{"compound": "Ti", "space_group": "P6₃/mmc", "system": "freestanding NW (wire axis ∥ [0001], D = 0.44 nm), competing magnetic solution, moments as large as 1.11 μB adding up to 3.16 μB over the 4-atom periodic cell", "method": "DFT (r2SCAN)", "remark": "a lower magnetic state may have been missed; magnetic here, unlike the bulk, perhaps spuriously", "ΔE per 4-atom cell with respect to the magnetic configuration with moments of up to 0.64 μB totalling 1.93 μB [eV]": 0.067}
{"compound": "reaction CH₃N(C)CH₂C(CH₃)O* + O* → CH₃N(C)CH₂C(CH₂)O* + OH* on the Ni(111) surface", "method": "rev-vdW-DF2", "remark": "the barrier may be too low, as DFT didn't follow the whole path", "TS C···H distance (bond cleavage) [Å]": 1.48, "H-O bond length in the transition state (forming bond) [Å]": 1.16, "imaginary frequency of the transition state (magnitude, rigid slab) [cm-1]": 909, "q_ads(TS), net Bader charge [e]": -1.22, "ZPVE correction to the forward barrier height [eV]": -0.12}
{"compound": "aminated monoclinic HfO2(001), with 3.8 bridging NH2 and 3.8 bridging OH per nm², then modified (NH2 replaced by Cl: 0.9 per nm²)", "system": "recoil ejection of HfCl from the surface, 17.14 eV kick of the HfCl group as a whole away from the surface along its normal, attached through 5 Hf-O bonds, Hf 2.54 Å below the topmost atom, 1.06 nm² cell at 0 K, one trajectory, fragment = kicked atoms with any co-departing ligands, minus dropped ones", "method": "r2SCAN molecular dynamics", "remark": "may be off, as the trajectory didn't conserve energy well", "normal kinetic energy of the departing fragment at 13.3 fs [eV]": 15.66, "normal kinetic energy of the departing fragment at 26.8 fs [eV]": 13.33, "normal kinetic energy of the departing fragment at 43.3 fs [eV]": 11.00, "normal kinetic energy of the departing fragment at 58.3 fs [eV]": 9.39, "normal kinetic energy of the departing fragment at 77.8 fs [eV]": 7.08, "normal kinetic energy of the departing fragment at 97.3 fs [eV]": 6.31}
{"compound": "α-Al₂O₃", "system": "Na incorporated on the Al sublattice, charge -1, spin 1/2, about C1 symmetry, nucleus: O with 4 Al at 1.87 to 2.00 Å, 2.78 Å from the atom with the most spin", "method": "hybrid DFT (HSE06)", "a_iso(¹⁷O) [MHz]": -2.80, "anisotropic part b of the ¹⁷O hyperfine interaction (A∥ = a_iso + 2b) [MHz]": -3.39, "¹⁷O quadrupolar coupling constant CQ [MHz]": 1.87, "η": 0.44, "spin density integrated over the atom's Voronoi cell [electrons]": 0.017, "p-projected spin magnetization within the atom's PAW sphere [electrons]": 0.016}
{"compound": "monolayer PtSe2 on a polar monolayer of α-In2Se3-type Al2Se3", "system": "1×1 on 1×1 cells, the polar layer strained to fit, as the polar layer's dipole switches from away from PtSe2 to toward it", "method": "HSE06-D3(BJ) on r2SCAN+rVV10 geometries", "remark": "not checked against measurements", "(E_final − E_initial)/A [meV/Å^2]": 1.07, "change in the vacuum-to-vacuum electrostatic potential difference, Δ(φ_above − φ_below) [V]": 4.026}
{"compound": "ScAl", "space_group": "Pm3̄m", "system": "free-standing (110) slab, 2.39 nm thick,, 10-atomic-layer film with current flowing along [11̄0] at 300 K", "method": "DFT (r2SCAN)", "remark": "not checked against measurements", "ballistic electrical conductance per unit transverse length [G₀/nm]": 11.5, "ballistic conductance per unit area [×10¹⁵ S/m²]": 0.374, "(G_bal/A)/(G_bal/A)_bulk": 0.966, "conductivity relative to bulk at the same constant relaxation time": 0.787}
{"compound": "β-ZrF4(100)", "system": "reaction Zr(OH)2* + 2 F* → Zr vacancy + ZrF2(OH)2(g) at a top Zr atom (originally bonded to 6 F), 1.54 nm² cell", "method": "rev-vdW-DF2//r2SCAN+rVV10", "remark": "not checked against measurements", "etch product desorption energy [eV]": 3.07}
{"compound": "a-Si₃N₄ with NH₂ and NH surface densities of 4.3 and 4.3 nm⁻²", "system": "band of the Si-N stretch of NH bonded to Hf and Si (mixed with the bend of NH bonded to Hf and Si; one mode per cell) at the reacting site after the step N-H* + HfCl4 → N-HfCl3* + HCl, in-plane cell area of 1.2 nm²", "method": "r2SCAN+rVV10", "remark": "one small patch, and a learned potential made the glass; the product may have lower forms", "average length of the stretching bonds [Å]": 1.704, "Cartesian force constant of the bonded pair projected onto the bond axis [eV/Å²]": 20.9, "assigned motion's contribution to the vibrational band [%]": 53}
{"compound": "initially bare Rh(111), after adsorbing 1.3 S per nm²", "system": "0.75 nm² cell", "method": "r2SCAN+rVV10", "remark": "r2SCAN+rVV10's magnetism here may be an artefact", "mean q_Bader of added S (fcc hollow, bonded to 3 Rh) [e]": -0.28, "mean sulfur–rhodium bond length for added sulfur bound to 3 rhodium atoms in a face-centered cubic hollow site [Å]": 2.243}
{"compound": "GaAlAs₂ in the P-4m2 structure with 12.5% Mg occupancy of the Al sublattice (1.4×10²¹ cm⁻³)", "system": "chemically ordered alloy, periodic neutral impurities, r2SCAN lattice of the undoped host, spin-orbit coupling neglected", "method": "DFT (r2SCAN)", "remark": "not checked against measurements", "EV − EF [eV]": 0.247, "εc − εF [eV]": 1.658}
{"compound": "interstitial H in amorphous In-Ga-Zn oxide (In:Ga:Zn = 5:1:3)", "system": "168-atom sample no. 4", "method": "r2SCAN + transition-state theory", "remark": "a learned potential made the glass; not checked against measurements", "proton-to-deuteron diffusion coefficient ratio at 100 °C": 2.0, "proton-to-deuteron diffusion coefficient ratio at 200 °C": 1.7, "proton-to-deuteron diffusion coefficient ratio at 300 °C": 1.6, "proton-to-deuteron diffusion coefficient ratio at 400 °C": 1.5}
{"compound": "OH-terminated α-cristobalite SiO₂(101) with 4.9 single Si-OH groups per nm²", "system": "band of the bend of OH bonded to Hf and Si (one mode per cell) at the reacting site before the step O-HfCl3* + H2Se → O-HfCl2(SeH)* + HCl (earlier: HfCl4 binds at O-H and loses Cl as HCl), in-plane cell area of 1.6 nm²", "method": "r2SCAN+rVV10", "remark": "such values missed their lab check in r2SCAN+rVV10", "harmonic vibrational frequency [cm-1]": 1131, "harmonic frequency of the deuterated isotopologue (D replacing H) [cm-1]": 869}
{"compound": "polar orthorhombic (Pca21) ZrO2 with Ho on 6.25% of the cation sites and compensating vacancies on 1.56% of the O sites", "system": "stress-free, one quasi-random Zr30Ho2O63 cell, uniform polarization reversal through the tetragonal structure", "method": "DFT (LDA)", "remark": "not checked against measurements", "switching barrier Eb [meV per formula unit]": 26.4, "energy difference between the reversed and initial states at fixed dopant positions [meV per formula unit]": 12.4, "ferroelectric polarization Ps along c, half of the total reversal 2P_s [μC cm⁻²]": 50.4}
{"compound": "amorphous mixed oxide of indium, gallium and zinc in the atomic proportions 10:1:1", "system": "In atom (bonded to 5 O; 3.44 Å from the defect) at an O vacancy holding one H (charge +1; as H on metal; the missing O was bonded to 3 In and 1 Ga; nearest metals Ga at 1.8 Å, In at 2.2 Å, In at 2.5 Å, In at 2.8 Å and In at 3.6 Å)", "method": "DFT (r2SCAN)", "remark": "not checked against measurements; a learned potential made the glass; the structure isn't a minimum in HSE06; without the cell's charged background, about 0.2 eV higher per unit of positive charge; with the core hole its sign may differ", "In 1s XPS binding energy shift (initial-state approximation) referenced to the mean of all In sites in the defect-free film [eV]": -0.16, "initial-state ΔBE(In 1s) vs. the same atom without the defect [eV]": 0.00}
{"compound": "Nb_4 on Ru(0001) with 1 ML of H in fcc hollows", "system": "putative global minimum, unreacted with the surface", "method": "DFT-PBEsol", "remark": "the same calculation in r2SCAN+rVV10 missed its lab check; a larger cell may hold a lower, longer shape; rests on an intact structure that is metastable against reacting with the surface", "−E_form per atom of the adsorbed cluster, relative to isolated adatoms (positive = stable) [eV]": 0.07, "dissociation energy for loss of one atom as an isolated adatom [eV]": 0.26, "E_form per atom (vs. bulk metal) [eV]": 1.54, "ΔE of fission into supported clusters of size 2 and 2 [eV]": 1.09}
{"compound": "hexagonal GaN", "system": "missing Ga atom neighboring Be incorporated on the Ga sublattice, M_tot = 1 μ_B at q = +1, M_tot = 0 μ_B at q = 0, metastable state at q = 0", "method": "HISS", "remark": "the same atoms are lower as another defect; from an extrapolated curve; such barriers missed their lab check, and real ones can be far lower", "classical barrier for hole capture at charge state 0 (configuration-coordinate diagram) [eV]": 0.72}
{"compound": "Mo(C₆H₆)₂* → Mo(cyclo[CCHCHCHCHCH])(C₆H₆)* + H* on CO-precovered Mo(110) (9.1 CO/nm²)", "system": "in-plane cell area 1.75 nm²", "method": "harmonic transition-state theory on RPBE//rev-vdW-DF2", "remark": "the program warned about an electronic state; the barrier may be too low, as DFT didn't follow the whole path; DFT didn't follow the whole path; may be too fast, as any rise to the separated fragments isn't counted; the reactant is unbound in this method, so this means little", "log10 of the forward rate constant in s⁻¹ at 200 °C": 5.0, "log10 of the forward rate constant in s⁻¹ at 300 °C": 6.4, "log10 of the forward rate constant in s⁻¹ at 400 °C": 7.4}
{"compound": "amorphous InGaO_x (In/Ga = 3/1)", "system": "O atom (bonded to 2 In and 1 Ga at 1.94 to 2.09 Å), defect-free, melt-quenched sample 7", "method": "r2SCAN with semicore states", "remark": "such values missed their lab check; a learned potential made the glass", "electric quadrupole coupling constant C_Q of the O-17 nucleus [MHz]": 5.15}
{"compound": "pristine AlN(101̄0)", "system": "ordered monolayer of the amine C12H27N (R-NH2 → RNH2*, R = dodecyl), molecules packed at 2.59 per nm², 2 to a cell", "method": "rev-vdW-DF2", "remark": "not checked against measurements; protons moved, so the layer isn't quite the equation's product", "ΔE_rxn per molecule (vs uncoated surface + gas, negative if favourable) [eV]": -3.43, "SAM formation energy per area vs the unfunctionalized surface and gas-phase precursor (favorable when negative) [eV/nm²]": -8.9}
{"compound": "amorphous mixed oxide of indium, gallium and zinc in the atomic proportions 3:2:1", "system": "O atom (bonded to 3 In and 1 Ga at 1.85 to 2.52 Å), defect-free, melt-quenched sample 5", "method": "LAK on r2SCAN geometries", "remark": "such values missed their lab check; a learned potential made the glass", "electric quadrupole coupling constant C_Q of the O-17 nucleus [MHz]": 2.90}
{"compound": "pristine W(110)", "system": "band of the wag of CH2 bonded to C and S (mixed with the rock of CH3 bonded to C; one mode per cell) at the reacting site after the step EtSH → SEt* + H* (EtSH dissociates at a bond to H), in-plane cell area of 1.1 nm²", "method": "r2SCAN+rVV10", "remark": "such values missed their lab check in r2SCAN+rVV10; the product may have lower forms", "harmonic vibrational frequency [cm-1]": 1237, "harmonic frequency of the deuterated isotopologue (D replacing H) [cm-1]": 983}
{"compound": "the reaction Al(N(CH3)2)(EtCp)* → Al(EtCp)* + N(CH3)2* on Al/Ru-terminated RuAl(110)", "method": "RPBE//rev-vdW-DF2", "remark": "an adsorbate's ring lies on the surface, and has nearly left its metal", "forward activation barrier from the adsorbed reactant [eV]": 0.72}
{"compound": "4H-SiC", "system": "Mg incorporated on the Si sublattice neighboring Mg incorporated on the Si sublattice, Si h site and Si k site, spin polarization 5 μB at q=+1, 4 μB at q=0, metastable atomic arrangement at q=0", "method": "DFT (r2SCAN)", "remark": "the spin is unsure; one charge would lose its carrier to a band; such values missed their lab check", "lattice relaxation energy in charge state +1, starting from the relaxed structure of charge state 0 [eV]": 0.15, "SHR in charge state +1, from the geometry of charge state 0": 1.9, "effective phonon frequency ħΩ for charge state +1 in the +1/0 configuration coordinate diagram [meV]": 55, "lattice relaxation energy in charge state 0, starting from the relaxed structure of charge state +1 [eV]": 0.15, "SHR in charge state 0, from the geometry of charge state +1": 1.8, "effective phonon frequency ħΩ for charge state 0 in the +1/0 configuration coordinate diagram [meV]": 55}
{"compound": "initially clean anatase TiO₂(001) after adsorption of 10.9 HBr/nm²", "system": "surface area of 1.28 nm² per cell", "method": "r2SCAN+rVV10", "remark": "a lower structure may exist; a rebuilt layer, which a real surface needn't reach; the starting surface has a lower form", "number of back bonds broken in the simulation cell": 13}
{"compound": "O-assisted conversion of cod* into cyclo[CH₂CH₂CHCHCH₂CHCHCH]* + OH* on Pt(111)", "system": "cod: 1,5-cyclooctadiene", "method": "harmonic transition-state theory on r2SCAN+rVV10//rev-vdW-DF2", "remark": "the same calculation in rev-vdW-DF2 missed its lab check on barriers", "log10(kf/s⁻¹) at 200 °C, per site at unit coverages": 3.3, "log10(kf/s⁻¹) at 300 °C, per site at unit coverages": 5.0, "log10(kf/s⁻¹) at 400 °C, per site at unit coverages": 6.2, "log₁₀(k_−1/s⁻¹), reverse step, per site with θ = 1 for each reacting adsorbate, T = 300 °C": 1.8}
{"compound": "amorphous-phase InGaZnO₄", "system": "nearest metal to an H on metal at an O vacancy holding one H (charge -1; with two electrons trapped on metals)", "method": "LAK ΔSCF on r2SCAN geometries", "remark": "not checked against measurements; a learned potential made the glass; most sites may ionize in a larger cell; some sites include a lasting rearrangement of the glass; most sites are probably less stable than at charge +1", "site-to-site variation (1σ) in the In 3d core-level shift across the 16 sites where the atom in question is In [eV]": 0.28}
{"compound": "reaction AlH2(N(CH3)3)* → AlH(N(CH3)3)* + H* on Al/Cu-terminated θ-CuAl2(101)", "method": "harmonic transition-state theory on RPBE//rev-vdW-DF2", "log10 of the forward rate constant in s⁻¹ at 200 °C": 11.1, "log10 of the forward rate constant in s⁻¹ at 300 °C": 11.4, "log10 of the forward rate constant in s⁻¹ at 400 °C": 11.7, "log₁₀(k_−1/s⁻¹), reverse step, per site with θ = 1 for each reacting adsorbate, T = 300 °C": 9.6}
{"compound": "NiCl adsorbed on Si-terminated NiSi₂(111) precovered with 15.6 Ni per nm²", "system": "in-plane cell area 1.15 nm²", "method": "RPBE//rev-vdW-DF2", "remark": "the same calculation in rev-vdW-DF2 missed its lab check on clean surfaces", "formation energy w.r.t. Ni(s) + HCl(g) + H₂(g) [eV]": -0.68, "weakening of adsorption relative to the clean surface (positive if weaker) [eV]": 0.47}
{"compound": "amorphous In-Ga-Zn oxide (In:Ga:Zn = 1:1:4)", "system": "O atom (bonded to 2 Ga and 2 Zn; 2.60 Å from the defect) at an O vacancy with one H 3.8 Å away (charge -1; as H on metal; the missing O was bonded to 1 In, 1 Ga and 2 Zn; the metals nearest to the vacant site are Zn at 1.6 Å, In at 1.6 Å, Zn at 2.1 Å, Zn at 2.4 Å and Ga at 2.9 Å)", "method": "DFT (r2SCAN)", "remark": "not checked against measurements; a learned potential made the glass; it may ionize in a larger cell; metals trap two of the electrons, and in HSE06 such forms are almost never as stable as charge +1; without the cell's charged background, about 0.2 eV higher per unit of positive charge; with the core hole its sign may differ", "O 1s XPS binding energy shift (initial-state approximation) referenced to the mean of all O sites in the defect-free film [eV]": 1.18, "initial-state ΔBE(O 1s) vs. the same atom without the defect [eV]": -0.13}
{"compound": "Si(100)-(2×1), with one OH and one H on each dimer, and every OH on the same side of the row", "system": "reaction O-H* + O-SiH(NMe2)2* → (O)2SiH(NMe2)* + HNMe2 (later ligand exchange; following O-H* + SiH(NMe2)3 → O-SiH(NMe2)2* + HNMe2; the grafted Si is bonded to one O of the surface), 1.18 nm² cell", "method": "transition-state theory on r2SCAN+rVV10", "remark": "this method missed its lab check on barriers; may be largely strain", "log10 of the first-order rate constant for barrier crossing in 1/s at 100 °C": -0.2, "log10 of the first-order rate constant for barrier crossing in 1/s at 200 °C": 2.6, "log10 of the first-order rate constant for barrier crossing in 1/s at 300 °C": 4.5, "log10 of the first-order rate constant for barrier crossing in 1/s at 400 °C": 5.7}
{"compound": "monoclinic ZrO2", "space_group": "P21/c", "system": "Os on Zr's site, charge 0, spin 1, about C1 symmetry, nucleus: Os with 6 O at 1.92 to 2.15 Å, part of the defect and with the most spin", "method": "hybrid DFT (HSE06)", "remark": "transition-metal guests' couplings missed their lab check; the orbital term is left out, and may be large; the isotropic part lacks core polarization; in a test radical the isotropic part was over 25% off the all-electron value", "¹⁸⁹Os hyperfine anisotropy (A∥ − A_iso)/2 [MHz]": 47.6}
{"compound": "vitreous Hf₂Si₂O₅N₂", "system": "reaction Hf-O + HCl → Hf-Cl + H-O of one molecule with one Hf-O bond, at one 2.04 Å bond picked for a low transition state, with the attacked Hf bonded to 2 N and 3 O, and the leaving O to 3 Hf at angles of 100° and 143° to the bond, in the product", "method": "r2SCAN+rVV10", "remark": "a learned potential made the glass; the molecule splits at another bond first; the attacked bond doesn't fully break", "Bader charge on the attacked Hf atom [e]": 2.54, "QTAIM charge of the leaving O atom [e]": -1.34, "AIM charge on the chlorine atom from the reactant molecule [e]": -0.72, "Bader charge on the transferred H atom [e]": 0.65}